We ran DFT-HSE06 on Fᵢ-Hᵢ in α-quartz SiO₂ (P3₂21, #154) (charge -1, spin 1/2, about C1 symmetry, nucleus: O with 2 Si at 1.60 to 1.70 Å, 2.29 Å from the atom with the most spin) (remark: this charge is never the stable one) and found that its ¹⁷O hyperfine coupling (Axx + Ayy + Azz)/3 is -31.0 MHz, its b(¹⁷O) in A∥ = a + 2b is -8.41 MHz, its eQV_zz/h at the ¹⁷O nucleus is -4.97 MHz, its electric field gradient asymmetry parameter is 0.36, its local spin population from Voronoi analysis is 0.046 electrons and its s-projected spin magnetization within the atom's PAW sphere is 0.004 electrons.